We ran HSE06 on monoclinic HfSSe in C2/m and found that its computed smallest direct gap is 1.128 eV.